Q: What does DFT (r2SCAN) give for BaSrGe3 in Cmcm?
A: The heat of formation is -0.61 eV atom⁻¹.

Task: estimate the r²SCAN+U shifted to the HSE06 gap result for MgMnSi2O6 in C2/c, monoclinic.
Answer: E_onset (direct absorption, α = 1/μm) 5.72 eV, computed absorption onset energy minus bandgap 1.18 eV, E_onset (direct absorption, α = 10/μm) 7.65 eV, direct contribution to the absorption coefficient at 589 nm 0.00 per μm and theoretical maximum power conversion efficiency of a 0.5 μm thick solar cell from direct absorption 0.0 %

Q: What does DFT (r2SCAN) give for CuAu6Al2 in Fmmm?
A: The Fermi-level DOS projected onto Cu 3d orbitals (per eV per Cu atom) is 0.097, the Fermi-level DOS projected onto Au 5d orbitals (per eV per Au atom) is 0.082 and the Fermi-level DOS projected onto Al 3p orbitals (per eV per Al atom) is 0.34.

Task: estimate the DFT (r2SCAN) result for Fe3Rh2Pd3 in Pmmm, orthorhombic.
Answer: bulk modulus K 191 GPa

Task: estimate the r²SCAN+rVV10 shifted to the HSE06 gap result for CrSeS in P-6m2, hexagonal.
Answer: refractive index extrapolated to infinite wavelength 4.50, optical dielectric constant 20.3, refractive index at a wavelength of 589 nm 4.10, birefringence in the long-wavelength limit 1.761, birefringence at 589 nm 0.942 and E_onset (direct absorption, α = 1/μm) 0.45 eV

Q: What does r²SCAN+rVV10 give for RbLuSiS4 in Pnma?
A: The computed smallest valence-to-conduction band separation at the same k-point is 3.13 eV.

Task: estimate the DFT (r2SCAN) result for Y4Ge2N in I4/mmm.
Answer: G 52.9 GPa, tensile modulus 132 GPa, lateral contraction ratio ν 0.25, mass density 5.35 g/cm³, bulk modulus under hydrostatic loading 88.8 GPa and universal anisotropy index A^U 0.32

Q: What does DFT (r2SCAN) give for Ta5Co in Cmmm, orthorhombic?
A: The 5d-projected electron count per Ta site in the occupied bands is 4.1, the barycentre of the filled part of the Ta 5d band referenced to the Fermi energy is -2.00 eV, the 3d-projected electron count per Co site in the occupied bands is 7.7 and the barycentre of the filled part of the Co 3d band referenced to the Fermi energy is -2.49 eV.

Q: What does hybrid DFT (HSE06) give for KTa(PO4)2 in P-3, trigonal?
A: The computed smallest valence-to-conduction band separation at the same k-point is 5.44 eV, the computed band gap including spin-orbit coupling is 5.28 eV and the computed spin-orbit-corrected direct band-gap energy is 5.31 eV.

Q: What does DFT (r2SCAN) give for Ag3ZnIn in P-1, triclinic?
A: The 4d-projected electron count per Ag site in the occupied bands is 9.8, the barycentre of the filled part of the Ag 4d band referenced to the Fermi energy is -5.25 eV, the 3d-projected electron count per Zn site in the occupied bands is 10, the barycentre of the filled part of the Zn 3d band referenced to the Fermi energy is -7.94 eV, the 5s-projected electron count per In site in the occupied bands is 1.4 and the barycentre of the filled part of the In 5s band referenced to the Fermi energy is -6.00 eV.

Q: What does DFT (r2SCAN) give for Ti3Nb in Pmmn?
A: The heat of formation is 0.07 eV atom⁻¹.

Q: What does hybrid DFT (HSE06) give for K3Na2TlBr6 in C2/m?
A: The computed smallest valence-to-conduction band separation at the same k-point is 4.61 eV, the computed band gap including spin-orbit coupling is 4.32 eV and the computed spin-orbit-corrected direct band-gap energy is 4.35 eV.

Q: What does r²SCAN+U give for Rb3Ag2PuCl9 in C2/m, monoclinic?
A: The heat of formation is -1.77 eV atom⁻¹.

Q: What does r²SCAN+rVV10 give for BaSrAs2 in P-62m?
A: The hole eff. mass (ab plane) is 1.1 m₀ and the c-axis hole effective mass is 0.52 m₀.

Q: What does r²SCAN+U give for Sr2MnNbO6 in I4/m, tetragonal?
A: The 3d-projected electron count per Mn site in the occupied bands is 4.9, the occupied Mn 3d band centre relative to the VBM is -4.40 eV, the 4d-projected electron count per Nb site in the occupied bands is 2.6, the occupied Nb 4d band centre relative to the VBM is -5.25 eV, the 2p-projected electron count per O site in the occupied bands is 5.1 and the occupied O 2p band centre relative to the VBM is -3.74 eV.

Q: What does DFT (r2SCAN) give for V3Co2Rh3 in Immm?
A: The computed energy band gap is 0.00 eV.